First-principles data

When the B_Ru + Ru_B antisite pair in Ru2B3 [P63/mmc] (charge: 0) is calculated with r2SCAN (remark: ends as another defect, in which an exchanged atom lies far from the site that it was given), the formation energy of a close antisite pair is 8.64 eV.